Relaxed structures from a DFT study of one Ar atom in amorphous InGaZnO4

They can include metastable forms, forms that only their symmetry keeps from distorting, and reference structures, such as a clean host or a free molecule. Many lattices were held, and may come from another functional. Learned potentials proposed many of the starting structures, and made any amorphous part.

A cell of the film with one added Ar (1 Ar, 15 Ga, 15 In, 60 O and 15 Zn atoms), relaxed in r2SCAN+rVV10:
106
Lattice="10.9036 -0.0112 -0.0265 -0.0124 10.6995 -0.1014 -0.0265 -0.0996 10.9544" pbc="T T T"
O 7.926 5.595 -0.023
O 5.247 0.012 0.143
O 2.168 10.63 0.099
O 0.394 2.624 0.246
O 2.925 5.389 0.246
Ga 3.749 9.672 0.222
Zn 4.938 1.857 0.546
O 1.28 7.68 0.545
Ga 10.563 6.684 0.595
Zn 2.022 3.717 0.733
In 9.878 1.206 0.79
O 5.481 6.693 0.792
O 7.559 8.617 1.199
In 6.289 4.73 1.255
O 10.748 10.038 1.297
O 10.293 5.047 1.444
O 8.074 0.51 1.461
O 4.064 8.813 1.843
In 3.672 6.621 1.906
In 1.698 0.878 2.1
O 5.832 2.66 2.105
O 9.947 7.576 2.249
Ar 8.555 3.207 2.29
Zn 6.075 8.242 2.332
Zn 9.01 9.447 2.256
O 3.836 0.965 2.471
O 2.088 3.027 2.508
In 0.971 8.344 2.643
Zn 6.778 1.123 2.774
O 4.506 4.888 2.787
O 7.164 5.594 2.934
O 10.69 1.51 3.031
O 2.04 6.637 3.084
In 9.181 5.868 3.243
In 4.056 2.891 3.343
O 2.026 9.96 3.26
Ga 4.124 10.089 3.29
O 6.094 10.137 3.436
Zn 0.483 3.344 3.465
O 5.14 7.358 3.808
Ga 5.718 5.503 4.12
O 10.832 4.972 4.268
O 9.226 9.825 4.256
O 7.962 1.576 4.472
Ga 9.863 0.95 4.767
Zn 1.541 6.127 4.84
O 5.533 3.624 4.902
O 8.706 7.031 4.911
O 0.722 8.013 4.993
O 2.906 2.062 5.072
O 3.92 9.635 5.079
O 8.271 4.334 5.176
Zn 2.004 9.536 5.182
Ga 9.844 8.356 5.348
In 7.189 10.478 5.321
O 10.751 2.567 5.473
Ga 5.027 8.155 5.532
Ga 7.116 2.844 5.671
Ga 9.974 4.225 5.795
O 0.693 0.131 5.859
O 5.818 6.127 5.902
O 2.545 4.904 5.987
Ga 1.458 1.784 6.154
Zn 4.287 2.676 6.177
Zn 7.743 5.971 6.212
O 5.923 1.284 6.265
O 6.564 8.831 6.359
O 9.042 0.564 6.671
O 3.725 7.706 6.839
In 4.177 5.701 7.095
O 10.759 5.074 7.198
O 9.621 8.497 7.205
O 7.673 3.189 7.444
Zn 10.499 10.243 7.391
Ga 1.516 4.377 7.511
O 1.568 2.551 7.832
Zn 7.718 8.167 7.772
O 4.614 2.883 8.005
Ga 5.291 1.09 8.052
O 8.255 6.206 8.05
In 2.74 9.004 8.125
O 3.735 0.158 8.332
Zn 10.225 6.716 8.351
In 8.591 1.574 8.47
O 2.675 5.272 8.635
O 1.081 10.387 8.6
O 5.415 5.598 8.803
O 1.126 7.683 8.773
O 6.8 0.655 8.961
In 7.334 4.507 9.079
Zn 2.311 1.201 9.359
O 6.883 8.3 9.536
In 4.13 4.06 9.697
O 9.369 0.06 9.9
O 8.872 3.107 9.9
Zn 5.241 7.199 9.89
O 3.55 8.134 9.936
O 0.215 5.444 9.993
Ga 1.959 6.486 10.001
O 9.644 7.699 10.291
In 0.313 9.297 10.281
O 5.956 3.449 10.517
O 3.215 2.422 10.639
In 7.202 10.194 10.563
Ga 10.204 4.005 10.741
Ga 7.88 7.302 10.796

A cell of the film with one added Ar (1 Ar, 15 Ga, 15 In, 60 O and 15 Zn atoms), relaxed in r2SCAN+rVV10:
106
Lattice="10.9036 -0.0112 -0.0265 -0.0124 10.6995 -0.1014 -0.0265 -0.0996 10.9544" pbc="T T T"
Ga 8.532 7.436 0.021
O 2.219 10.467 0.023
O 5.271 -0.003 0.199
Ga 9.614 4.594 0.173
Ga 3.803 9.602 0.174
O 3.068 5.619 0.291
O 0.708 1.896 0.446
In 9.583 1.73 0.501
O 1.399 7.77 0.456
Zn 4.791 1.77 0.689
Zn 1.816 3.522 0.67
O 5.682 6.525 0.972
Ga 0.838 6.123 1.13
In 6.633 4.556 1.209
O 8.034 0.688 1.385
O 9.896 6.262 1.425
O 7.946 8.457 1.449
O 10.716 9.87 1.389
O 9.254 3.563 1.701
O 4.073 8.771 1.788
In 1.471 0.748 2.041
In 3.834 6.677 2.009
O 5.689 2.827 2.113
Zn 8.965 9.916 2.294
O 3.67 1.026 2.405
Zn 6.629 7.655 2.542
In 0.9 8.469 2.587
O 1.861 3.404 2.665
O 1.786 6.487 2.722
Zn 6.961 1.51 2.78
Zn 10.761 3.226 3.019
O 7.071 5.458 2.99
Ga 4.368 10.103 3.07
O 10.636 1.341 3.257
O 2.101 9.932 3.282
O 6.197 10.473 3.274
In 3.886 2.865 3.374
O 3.975 5.003 3.351
In 9.145 5.933 3.391
O 5.18 7.37 3.784
O 10.359 7.73 3.77
Zn 1.952 5 4.092
O 10.818 4.819 4.204
Ga 5.602 5.429 4.204
O 8.911 10.071 4.253
O 7.954 1.833 4.489
O 7.975 7.274 4.616
Ga 9.727 1.073 4.896
O 5.505 3.622 4.907
O 4.262 9.752 4.927
Ga 9.303 8.457 5.069
Zn 2.531 10.452 5.102
O 2.859 1.905 5.206
O 8.32 4.542 5.214
In 6.957 10.629 5.262
Ga 5.148 8.174 5.545
Ar 1.473 7.487 5.637
Ga 7.091 2.98 5.697
O 10.618 2.563 5.782
O 0.836 0.098 5.95
Ga 10.012 4.287 5.854
O 5.701 6.147 5.938
O 2.678 4.664 6.052
Zn 4.109 2.981 6.235
Zn 7.646 6.146 6.158
O 5.905 1.435 6.314
Ga 1.338 1.84 6.336
O 6.645 8.921 6.409
O 9.034 0.518 6.686
O 3.91 7.904 6.925
O 9.634 8.421 6.896
In 4.118 5.875 7.224
O 10.82 5.161 7.263
Zn 10.52 10.124 7.285
O 7.787 3.25 7.405
Ga 1.543 4.395 7.604
O 8.243 6.265 7.94
Zn 7.749 8.226 7.89
O 1.565 2.594 7.994
O 4.658 3.069 8.038
Ga 5.246 1.261 8.075
Zn 10.321 6.902 8.14
In 2.774 9.176 8.113
O 3.672 0.341 8.363
In 8.591 1.588 8.423
O 1.341 7.66 8.648
O 0.99 10.385 8.612
O 2.696 5.303 8.713
In 7.3 4.576 8.924
O 5.43 5.699 8.882
O 6.755 0.743 8.956
Zn 2.148 1.212 9.564
In 4.199 4.143 9.83
O 9.85 7.771 9.849
O 3.799 8.113 9.849
O 7.143 8.279 9.767
O 9.289 0.11 9.908
O 9.053 3.108 9.888
Ga 2.358 6.796 9.956
Zn 5.559 7.193 10.127
In 0.259 9.352 10.32
O 6.116 3.473 10.433
In 7.212 10.247 10.53
O 3.255 2.509 10.708
O 8.032 5.519 10.74
O 0.511 4.72 10.814

A cell of the film with one added Ar (1 Ar, 15 Ga, 15 In, 60 O and 15 Zn atoms), relaxed in r2SCAN+rVV10:
106
Lattice="10.9036 -0.0112 -0.0265 -0.0124 10.6995 -0.1014 -0.0265 -0.0996 10.9544" pbc="T T T"
Ga 8.133 7.368 -0.089
O 8.053 5.503 -0.043
O 5.238 0.024 0.103
O 2.182 10.459 0.073
O 2.996 5.493 0.154
Ga 3.791 9.627 0.208
Ga 9.43 4.21 0.251
O 0.654 2.006 0.408
O 1.412 7.765 0.412
Ga 10.869 6.619 0.505
Zn 4.848 1.837 0.63
Zn 1.756 3.778 0.613
O 5.588 6.684 0.843
In 9.701 1.368 0.872
In 6.274 4.666 1.332
O 7.675 8.552 1.258
O 10.62 9.866 1.36
O 7.991 0.516 1.535
O 4.165 8.818 1.818
In 3.699 6.648 1.891
In 1.631 0.976 2.009
O 9.478 3.904 2.048
O 5.815 2.709 2.124
O 10.031 7.073 2.063
O 3.788 1.046 2.314
Zn 8.908 9.611 2.33
Zn 6.126 8.213 2.355
O 1.981 3.199 2.471
In 0.851 8.428 2.555
O 4.458 4.928 2.816
Zn 6.854 1.313 2.867
O 1.938 6.694 2.859
O 7.093 5.554 2.985
O 10.606 1.43 3.1
O 2.051 10.011 3.123
Zn 0.189 3.371 3.176
Ga 4.131 10.193 3.195
In 3.943 2.966 3.301
In 9.099 5.63 3.315
O 6.101 10.23 3.414
O 5.113 7.371 3.807
Ga 5.66 5.503 4.175
O 10.874 4.951 4.325
O 9.169 9.863 4.271
O 7.968 1.681 4.506
Zn 1.528 6.174 4.617
Ga 9.821 1.016 4.8
O 8.686 7.056 4.809
O 0.677 8.083 4.827
O 3.063 1.967 4.924
O 5.515 3.684 4.98
Zn 2.011 9.577 5.041
O 3.924 9.707 4.984
O 8.301 4.365 5.264
Ga 9.814 8.37 5.274
In 7.166 10.537 5.322
Ga 5.035 8.258 5.475
O 10.733 2.545 5.593
Ga 7.095 2.896 5.747
Ga 10.022 4.223 5.846
O 2.705 5.198 5.798
O 0.768 0.154 5.86
Ga 1.544 1.83 5.932
O 5.869 6.219 5.911
Zn 7.778 6.06 6.185
O 5.952 1.332 6.293
Zn 4.185 2.783 6.262
O 6.581 8.865 6.346
O 9.023 0.544 6.687
O 3.765 7.873 6.826
In 4.237 5.888 7.1
O 9.632 8.497 7.14
Ga 1.676 4.573 7.229
O 10.85 5.158 7.205
O 2.209 2.823 7.33
Zn 10.529 10.263 7.312
O 7.841 3.158 7.531
Zn 7.699 8.192 7.777
O 4.9 2.993 8.036
O 8.26 6.192 8.041
Ga 5.28 1.128 8.059
In 2.715 9.135 8.061
Zn 10.261 6.84 8.181
O 3.689 0.272 8.377
In 8.496 1.436 8.56
O 2.701 5.351 8.561
O 1.03 10.415 8.616
Ar -0.005 2.669 8.744
O 1.195 7.661 8.691
O 5.409 5.676 8.813
O 6.743 0.45 8.901
In 7.18 4.495 8.986
O 7.046 8.231 9.619
Zn 2.306 1.065 9.66
In 4.08 4.074 9.668
O 3.682 8.143 9.828
Ga 2.311 6.732 9.913
O 9.289 -0.081 9.986
Zn 5.394 7.21 9.974
O 9.823 7.496 10.172
In 0.228 9.359 10.302
O 8.666 2.687 10.355
O 5.933 3.552 10.518
In 7.189 10.156 10.619
O 3.178 2.491 10.66
O 0.166 4.846 10.831

A cell of the film with one added Ar (1 Ar, 15 Ga, 15 In, 60 O and 15 Zn atoms), relaxed in r2SCAN+rVV10:
106
Lattice="10.9036 -0.0112 -0.0265 -0.0124 10.6995 -0.1014 -0.0265 -0.0996 10.9544" pbc="T T T"
Ga 7.974 7.43 -0.078
O 3.465 2.806 -0.008
O 3.113 5.671 -0.049
Ga 9.561 4.282 0.079
O 2.148 10.569 0.133
Zn 5.405 2.082 0.22
Ga 10.862 6.67 0.31
O 1.41 7.79 0.268
In 9.856 1.397 0.438
O 5.382 0.175 0.566
O 5.962 6.862 0.564
O 0.797 2.24 0.736
Zn 2.119 4.016 0.855
In 6.48 4.814 1.221
O 7.824 8.744 1.242
O 10.714 9.968 1.351
O 8.213 0.777 1.471
In 3.842 6.858 1.592
O 4.264 8.908 1.566
O 6.038 2.795 1.943
O 9.603 3.967 1.869
O 10.129 6.91 1.95
In 1.483 0.776 2.153
Zn 9.02 9.885 2.343
O 4.643 5.073 2.415
Zn 6.265 8.499 2.361
O 2.067 6.628 2.554
In 0.842 8.255 2.61
O 3.505 1.199 2.739
O 2.131 3.73 2.754
Zn 7.006 1.439 2.891
In 4.189 3.097 3.041
Zn 0.208 3.288 3.025
O 7.133 5.548 3.021
Ga 4.152 10.201 2.969
O 2.121 9.807 3.085
In 9.191 5.56 3.34
O 6.143 10.355 3.312
O 10.804 1.464 3.489
O 5.234 7.568 3.778
Zn 1.938 5.428 3.984
Ga 5.459 5.731 4.022
O 9.029 9.954 4.275
O 0.12 4.783 4.417
O 7.911 1.737 4.678
O 8.832 7.106 4.679
O 0.674 8.221 4.727
O 5.262 2.622 4.819
O 3.984 9.927 4.813
O 3.63 5.502 4.879
Zn 1.8 9.892 5.026
Ga 9.796 1.038 5.055
O 8.518 4.367 5.174
Ga 9.861 8.505 5.223
In 7.109 10.505 5.324
Ga 4.894 8.457 5.417
Ga 6.937 3.288 5.537
Zn 4.266 1.134 5.688
O 6.071 5.202 5.734
Ar 2.336 3.204 5.754
Zn 7.763 6.178 5.935
O 0.183 -0.033 6.021
Ga 10.169 4.146 5.951
O 6.631 8.547 6.057
O 10.465 2.378 6.386
O 2.621 0.494 6.628
O 5.695 0.484 6.803
In 4.091 5.758 6.822
O 3.788 7.9 6.787
O 8.622 0.328 6.912
O 9.509 8.404 7.073
Ga 1.007 1.296 7.225
O 7.394 3.236 7.376
O 10.627 5.081 7.5
Zn 7.582 8.252 7.694
Zn 10.076 10.1 7.698
O 8.092 6.303 7.865
In 2.727 9.418 7.891
O 4.428 2.892 7.952
Zn 10.144 6.897 8.131
Ga 5.108 1.242 8.353
In 8.307 1.683 8.379
O 2.492 5.365 8.392
O 1.341 2.571 8.621
O 5.224 5.787 8.563
O 1.184 7.919 8.593
O 0.903 -0.075 8.667
Ga 0.932 4.331 8.651
In 7.09 4.739 8.766
O 3.809 0.156 9.178
O 6.618 1.151 9.481
In 4.055 4.153 9.531
O 7.03 8.425 9.544
Ga 2.354 6.905 9.695
Zn 5.377 7.34 9.709
O 3.698 8.261 9.721
O 9.29 10.587 9.739
O 9.194 2.78 9.943
Zn 2.197 1.421 10.034
O 9.734 7.55 10.096
O 6.026 3.796 10.342
In 0.34 9.355 10.274
O 0.315 4.902 10.47
In 7.241 10.266 10.685
O 8.17 5.432 10.763
Ga 3.861 9.84 10.846

A cell of the film with one added Ar (1 Ar, 15 Ga, 15 In, 60 O and 15 Zn atoms), relaxed in r2SCAN+rVV10:
106
Lattice="10.9036 -0.0112 -0.0265 -0.0124 10.6995 -0.1014 -0.0265 -0.0996 10.9544" pbc="T T T"
Ga 7.874 7.298 0.027
O 2.219 10.501 -0.005
O 5.265 0.05 0.102
Ga 9.584 4.161 0.147
Ga 3.821 9.645 0.128
O 3.181 5.553 0.223
Ga 10.775 6.584 0.299
O 1.388 7.654 0.474
In 9.826 1.309 0.55
O 5.965 6.671 0.609
Zn 4.733 1.754 0.741
O 0.758 2.168 0.677
Zn 2.007 3.814 0.818
In 6.36 4.579 1.261
O 7.795 8.67 1.286
O 10.722 9.917 1.283
O 8.099 0.66 1.412
O 4.33 8.827 1.709
O 9.573 3.833 1.926
In 3.937 6.737 1.913
In 1.538 0.725 2.013
O 10.171 6.799 1.992
O 5.796 2.661 2.072
Zn 9.049 9.805 2.296
O 3.648 1.112 2.451
Zn 6.308 8.498 2.463
In 0.905 8.159 2.575
O 2.041 3.628 2.745
O 4.581 4.913 2.703
Zn 7.014 1.422 2.821
O 7.195 5.38 2.931
O 2.177 9.796 2.981
Zn 0.145 3.183 3.136
O 2.298 6.747 3.136
Ga 4.114 10.148 3.178
O 10.738 1.297 3.282
In 9.176 5.513 3.338
O 6.055 10.366 3.338
In 3.977 2.957 3.435
O 5.326 7.396 3.704
Zn 1.974 5.164 4.102
Ga 5.742 5.474 4.099
O 8.931 9.954 4.231
O 0.003 4.794 4.394
O 8.026 1.743 4.495
O 0.372 8.559 4.518
O 8.611 7.054 4.675
O 5.614 3.622 4.843
Ga 9.863 0.985 4.934
Zn 1.93 9.744 4.933
O 3.892 9.575 4.954
O 2.883 1.891 5.208
Ga 9.616 8.453 5.165
O 8.356 4.425 5.309
In 7.069 10.58 5.263
Ga 5.014 8.128 5.477
O 3.09 4.591 5.591
Ga 7.148 2.925 5.697
O 10.645 2.514 5.879
O 5.726 6.177 5.852
O 0.734 0.192 5.973
Ga 10.066 4.23 5.971
Zn 7.672 6.142 6.082
Zn 4.18 2.93 6.174
Ar 1.247 6.757 6.2
O 5.942 1.368 6.273
O 6.559 8.855 6.264
Ga 1.448 1.885 6.359
O 8.977 0.449 6.667
O 3.822 7.785 6.93
In 3.979 5.721 7.02
O 9.566 8.448 7.064
Zn 10.497 10.157 7.336
O 7.726 3.176 7.501
O 10.512 4.951 7.627
Zn 7.626 8.299 7.767
O 8.086 6.308 7.949
Ga 5.264 1.133 8.021
O 4.633 2.912 8.01
In 2.71 9.113 8.032
O 1.453 2.506 8.175
Zn 10.071 6.86 8.226
O 3.709 0.224 8.396
In 8.548 1.48 8.418
Ga 0.951 4.211 8.628
O 1.037 10.332 8.585
O 2.522 5.224 8.659
O 5.28 5.631 8.68
O 1.122 7.64 8.844
O 6.772 0.549 8.888
In 7.203 4.623 8.886
Zn 2.277 1.172 9.537
O 7.001 8.289 9.611
In 4.167 4.064 9.694
Zn 5.368 7.209 9.77
O 3.665 8.126 9.82
O 9.322 10.572 9.751
O 9.178 2.677 10.019
Ga 2.347 6.707 9.972
O 9.656 7.515 10.174
In 0.269 9.257 10.25
O 6.107 3.563 10.385
O 0.33 4.8 10.499
In 7.218 10.197 10.572
O 3.226 2.536 10.737
O 8.213 5.327 10.801

A cell of the film (15 Ga, 15 In, 60 O and 15 Zn atoms), relaxed in r2SCAN+rVV10:
105
Lattice="10.9036 -0.0112 -0.0265 -0.0124 10.6995 -0.1014 -0.0265 -0.0996 10.9544" pbc="T T T"
Ga 7.911 7.345 0.006
O 2.204 10.521 0.003
O 5.257 0.06 0.112
Ga 9.573 4.23 0.117
Ga 3.804 9.661 0.118
O 3.17 5.571 0.212
Ga 10.797 6.628 0.299
O 1.397 7.704 0.445
In 9.793 1.401 0.613
O 5.927 6.709 0.647
Zn 4.706 1.763 0.741
O 0.765 2.175 0.66
Zn 2.01 3.831 0.826
In 6.338 4.606 1.268
O 7.786 8.691 1.281
O 10.727 9.894 1.337
O 8.085 0.675 1.44
O 4.283 8.864 1.722
O 9.581 3.878 1.896
In 3.935 6.749 1.892
In 1.511 0.724 2.023
O 10.168 6.853 1.988
O 5.77 2.679 2.071
Zn 9.029 9.816 2.307
O 3.623 1.121 2.449
Zn 6.278 8.506 2.436
In 0.885 8.181 2.64
O 4.569 4.932 2.721
Zn 6.971 1.429 2.832
O 2.034 3.693 2.757
O 7.179 5.395 2.941
Zn 0.16 3.246 3.131
O 2.282 6.751 3.073
O 2.117 9.823 3.064
O 10.702 1.36 3.237
Ga 4.097 10.178 3.185
In 9.159 5.558 3.323
O 6.07 10.365 3.344
In 3.944 2.979 3.434
O 5.309 7.417 3.701
Ga 5.725 5.501 4.11
Zn 1.932 5.286 4.181
O 9.065 9.928 4.257
O -0.009 4.875 4.372
O 8.018 1.732 4.491
O 8.606 7.095 4.679
O 0.552 8.239 4.753
Ga 9.871 1.015 4.912
O 5.58 3.654 4.872
Zn 1.962 9.627 5.022
O 3.924 9.643 4.959
O 2.905 1.955 5.199
Ga 9.724 8.403 5.206
O 8.346 4.433 5.297
In 7.113 10.564 5.271
Ga 4.995 8.158 5.462
Ga 7.132 2.924 5.702
O 2.948 4.649 5.68
O 10.665 2.552 5.82
O 0.75 0.193 5.937
Ga 10.075 4.272 5.93
O 5.693 6.212 5.865
Zn 7.657 6.155 6.07
Zn 4.143 3.024 6.2
O 5.969 1.365 6.266
Ga 1.454 1.901 6.322
O 6.526 8.874 6.295
O 8.986 0.502 6.671
O 3.639 7.816 6.782
In 3.913 5.802 7.029
O 9.562 8.496 7.087
Zn 10.495 10.213 7.323
O 7.732 3.206 7.502
O 10.634 5.072 7.498
Zn 7.634 8.292 7.767
O 8.123 6.316 7.932
Ga 5.247 1.133 7.992
O 4.64 2.922 8.011
In 2.659 9.131 8.018
O 1.44 2.529 8.141
Zn 10.159 6.913 8.165
O 3.68 0.237 8.377
In 8.527 1.506 8.437
Ga 0.968 4.251 8.566
O 1 10.366 8.606
O 2.533 5.244 8.668
O 5.262 5.681 8.666
O 1.146 7.642 8.762
O 6.751 0.568 8.891
In 7.184 4.664 8.868
Zn 2.25 1.2 9.536
O 7.003 8.306 9.613
In 4.163 4.086 9.684
Zn 5.369 7.225 9.805
O 3.665 8.152 9.79
O 9.319 -0.071 9.911
O 9.147 2.72 10.031
Ga 2.342 6.735 9.957
O 9.682 7.553 10.157
In 0.242 9.306 10.275
O 6.103 3.613 10.381
O 0.31 4.853 10.454
In 7.213 10.227 10.576
O 3.22 2.557 10.727
O 8.186 5.381 10.802

A cell of the film with one added Ar (1 Ar, 15 Ga, 15 In, 60 O and 15 Zn atoms), relaxed in r2SCAN+rVV10:
106
Lattice="10.6011 -0.0591 0.396 -0.0658 11.1756 0.1411 0.3938 0.1382 10.859" pbc="T T T"
O 0.198 2.718 0.54
Zn 2.402 8.948 0.495
Ga 9.228 3.696 0.798
In 9.807 7.117 0.94
Zn 5.799 2.942 0.957
O 5.96 4.91 0.961
Ga 0.595 0.936 1.053
O 3.47 7.281 1.182
O 9.337 9.17 1.246
Zn 2.287 5.748 1.348
Zn 2.981 2.481 1.522
O 4.377 0.019 1.785
O 7.155 1.815 1.876
Ga 6.794 8.022 1.94
O 0.51 6.405 2.049
O 8.094 6.75 2.064
O 9.687 0.439 2.35
O 1.837 1.105 2.469
O 4.583 2.816 2.493
O 2.235 4.143 2.457
O 2.146 9.14 2.499
O 8.845 3.972 2.587
O 6.962 9.673 2.69
Zn 5.581 1.176 2.838
In 6.927 5.187 2.836
Ga 3.769 7.853 2.944
Ga 8.861 9.97 2.882
In 0.257 4.492 3.026
O 5.558 7.131 3.048
Ga 2.956 10.74 3.071
In 8.578 1.86 3.4
In 0.818 7.82 3.618
Zn 3.7 4.017 3.823
O 2.786 6.677 3.991
O 9.622 8.745 4.059
O 4.242 9.334 4.064
O 10.519 2.58 4.372
O 5.358 4.8 4.431
Ga 6.091 10.017 4.355
Ga 1.41 1.596 4.465
O 8.022 10.964 4.566
O 2.54 0.079 4.694
O 5.533 0.541 4.654
O 7.727 5.585 4.793
O 0.348 5.79 4.753
O 2.772 2.777 5.104
In 5.603 6.904 5.168
O 7.948 2.491 5.276
O 6.627 8.698 5.536
Zn 8.551 9.126 5.626
O 1.319 8.395 5.667
Zn 2.96 9.436 5.691
Ga 9.238 5.835 5.758
In 4.095 1.214 5.975
In 6.658 3.962 5.951
In 2.169 6.421 6.036
Zn 8.142 0.648 6.124
O 0.63 1.597 6.31
Zn 9.681 2.765 6.393
O 4.054 7.479 6.552
O 8.949 7.384 6.736
O 5.439 2.656 6.95
Zn 2.018 3.161 6.984
O 9.092 4.48 7.02
O 6.194 5.876 7.016
O 3.152 4.873 7.06
O 9.393 10.2 7.052
O 3.712 10.371 7.209
O 8.72 1.516 7.784
O 0.876 6.662 7.829
Ga 7.487 6.974 7.818
In 10.573 8.521 7.756
Ar 6.252 11.213 7.84
Ga 10.313 0.387 7.945
O 3.142 1.732 7.854
Ga 4.509 5.732 7.965
In 4.654 8.825 8.23
O 0.965 10.245 8.293
O 6.709 8.512 8.393
O 0.853 3.578 8.487
In 10.032 5.067 8.834
In 4.698 2.724 8.942
In 2.646 11.213 9.069
O 8.223 6.107 9.217
O 4.117 7.071 9.226
O 5.33 4.662 9.279
Zn 2.075 6.774 9.42
O 9.444 8.619 9.622
O 10.041 0.474 9.865
In 8.144 1.354 9.904
Ga 7.664 8.99 9.945
Zn 7.132 4.795 10.009
O 4.088 9.993 10.021
Ga 1.767 3.606 10.086
O 6.029 1.845 10.274
O 8.52 3.4 10.262
O 2.564 5.205 10.406
O 1.289 8.271 10.389
O 3.141 2.384 10.455
Ga 10.641 9.911 10.544
O 7.239 10.667 10.476
O 10.351 5.358 10.909
Zn 5.221 6.568 10.909
O 1.59 10.938 10.947
O 6.562 8.033 11.093
Zn 5.464 11.04 11.082

A cell of the film with one added Ar (1 Ar, 15 Ga, 15 In, 60 O and 15 Zn atoms), relaxed in r2SCAN+rVV10:
106
Lattice="10.6011 -0.0591 0.396 -0.0658 11.1756 0.1411 0.3938 0.1382 10.859" pbc="T T T"
O 0.113 2.723 0.551
Zn 2.084 9.172 0.706
Ga 9.01 3.682 0.793
In 9.727 7.075 0.866
O 7.121 4.242 1.024
Ar 4.689 5.293 0.953
Ga 0.625 1.002 1.093
Zn 6.036 2.65 1.061
O 3.295 7.619 1.205
O 9.255 9.171 1.183
Zn 2.2 5.937 1.309
Zn 3.088 2.53 1.56
O 4.39 0.15 1.853
O 7.229 1.473 2.047
O 0.43 6.437 2.044
Ga 6.758 7.928 1.978
O 8.065 6.688 2.094
O 2.302 4.221 2.427
O 9.854 0.32 2.519
O 1.884 1.21 2.507
O 4.718 2.86 2.524
O 9.015 3.858 2.706
O 1.944 9.317 2.675
O 6.957 9.591 2.716
Ga 8.849 9.916 2.851
Zn 5.588 1.194 3.037
In 0.332 4.459 3.008
In 7.169 4.995 2.97
Ga 3.717 7.933 2.997
O 5.465 7.145 3.057
Ga 2.944 10.827 3.102
In 8.697 1.76 3.472
In 0.711 7.824 3.639
Zn 3.726 4.032 3.829
O 2.675 6.686 3.87
O 4.236 9.461 4.001
O 9.469 8.668 4.076
Ga 6.115 10.009 4.344
Ga 1.412 1.614 4.542
O 10.539 2.566 4.465
O 5.416 4.732 4.474
O 7.938 10.959 4.67
O 2.56 0.126 4.763
O 0.349 5.715 4.772
O 5.592 0.528 4.862
O 7.697 5.698 4.871
O 7.825 2.647 5.145
In 5.702 6.817 5.103
O 2.793 2.806 5.166
Zn 2.894 9.441 5.648
O 1.311 8.344 5.656
O 6.49 8.758 5.694
Zn 8.514 9.246 5.676
Ga 9.257 5.782 5.801
Zn 7.267 0.951 6.049
In 2.204 6.378 5.973
In 4.053 1.212 6.059
In 6.629 4.01 6.134
O 4.011 7.58 6.151
Zn 9.555 2.641 6.35
O 0.608 1.59 6.368
O 8.946 7.329 6.748
O 5.648 2.375 7.045
Zn 2.033 3.16 7.04
O 8.98 4.394 7.018
O 3.268 4.887 7.044
O 6.143 5.966 7.085
O 9.509 9.993 7.079
O 3.845 10.397 7.182
O 8.51 1.29 7.512
In 5.056 8.807 7.504
Ga 10.262 0.266 7.799
O 0.878 6.55 7.787
In 10.608 8.391 7.771
O 3.126 1.664 7.929
Ga 7.566 6.921 7.9
Ga 4.506 5.699 8.133
O 1.027 10.14 8.277
O 6.823 8.502 8.431
O 0.951 3.603 8.518
In 10.006 4.92 8.853
O 4.067 7.345 8.886
In 4.649 2.624 9.013
In 2.727 11.008 9.025
O 5.423 4.512 9.182
O 8.239 6.023 9.285
Zn 2.052 6.901 9.343
In 8.083 1.319 9.591
O 9.942 0.364 9.669
O 9.464 8.5 9.651
O 8.727 3.276 9.934
Zn 7.166 4.615 9.957
Ga 7.746 9.05 9.971
Ga 1.708 3.74 10.197
O 4.092 9.993 10.232
O 6.062 1.836 10.287
O 7.139 10.704 10.287
O 2.57 5.359 10.354
O 1.241 8.299 10.418
O 3.131 2.543 10.536
Zn 4.808 8.118 10.523
Ga 10.621 9.906 10.483
O 10.358 5.271 10.941
O 1.522 11.011 10.911
O 6.621 8.089 11.1
Zn 5.485 11.104 11.155
